compound & space group & system & method & remark & result \\
\hline
zinc blende AlN with B on 6.25% of the cation sites & - & stress-free, one quasi-random Al45B3N48 cell & LDA & not checked against measurements & lattice parameter a 4.297 Å \\
P-doped silica glass (PSG, atomic P/Si = 1/8, Si32P4O74 supercell) & - & reaction P-O + HCl → P-Cl + H-O of one molecule with one P-O bond, at one 1.58 Å bond picked for a low product, with the attacked P bonded to 4 O, and the leaving O to 1 P and 1 Si at an angle of 143° to the bond, in the product & r2SCAN+rVV10 & the glass is a bond-switching model & P–O distance (attacked atom to leaving atom) 3.55 Å; distance between the attacked P and the Cl of the molecule 2.01 Å; internuclear distance r from the transferred H to the Cl of the attacking molecule 4.07 Å; r(leaving O···transferred H) 0.98 Å \\
the third transition state in the aqueous cleavage of the Ge-O bond of Ge(OH)F2-OGe(OH)3 (a cluster model of GeO2) by OH⁻ & - & 3 further explicit waters, etchant at 1 mol/L, associative path; at this point: 2 H transfers & ωB97M-V/SMD//B3LYP-D4 & - & Wiberg bond index of the Ge–O bond to the leaving group 0.73; IAO net charge q(Ge) of the central atom 1.82 e; IAO charge on the leaving O -0.95 e \\
third transition state in the aqueous cleavage of the Si-N bond of Si(NH2)2(OH)-NHSiH3 (a cluster model of silicon nitride) by water (helped by ethylenediamine) & - & 3 further explicit waters, etchant at 1 mol/L, associative path; at this point: 2 H transfers & ωB97M-V/SMD//B3LYP-D4 & - & Wiberg bond index of the Si–N bond to the leaving group 0.52; IAO net charge q(Si) of the central atom 1.76 e; IAO charge on the leaving N -1.04 e \\
Cu & Fm-3m & free-standing 0.76 nm diameter [110] nanowire, 10 atoms per repeat & RPBE on rescaled r2SCAN geometries & this method missed its lab check on elements' work functions & work function 4.36 eV \\
hydroxylated m-ZrO2(-111) at a bridging OH coverage of 4.5 nm⁻² & - & O atom (bonded to H and C; donating an H bond to O) of intact adsorbed acetic acid, coverage 0.75 per nm² & r2SCAN ΔSCF on r2SCAN+rVV10 geometries & its lab check passed, but had no case like this; at best metastable, as a reacted form is lower; a bond of the surface opens & E_B(O 1s) (adsorbate-free surface E_vac = 0, calibrated to one experimental line) 537.62 eV; O 1s core-level shift with respect to the substrate line 2.96 eV; initial-state contribution to the O 1s core-level shift relative to the substrate peak 1.38 eV; O 1s XPS shift due to final-state effects, measured from the substrate's own peak 1.58 eV \\
amorphous InGaZnO4 of low density (5.24 g/cm³) & - & O atom (bonded to 2 In, 1 Ga and 1 Zn; 2.92 Å from the defect) at an O vacancy holding two H (charge 0; as two H on metals; the missing O was bonded to 2 Ga and 1 Zn; nearest metals Ga at 1.9 Å, Zn at 2.1 Å, Ga at 2.2 Å, In at 3.4 Å and Ga at 3.7 Å) & r²SCAN & not checked against measurements; a learned potential made the glass; with the core hole its sign may differ & O 1s XPS binding energy shift (initial-state approximation) referenced to the mean of all O sites in the defect-free film 0.53 eV; O 1s BE shift (initial state only, same atom, defective minus pristine) -0.06 eV \\
CH3OH_ad → CH3O_ad + H_ad on PtSi (011) (Si-terminated, axes b < a < c) & - & - & rev-vdW-DF2 & - & length of the breaking O-H bond in the transition state 1.27 Å; magnitude of the imaginary vibrational wavenumber at the saddle point, slab kept rigid 1157 1/cm; Bader charge on the adsorbate in the transition state (net) -0.31 e; change in forward activation energy on including zero-point energy -0.17 eV \\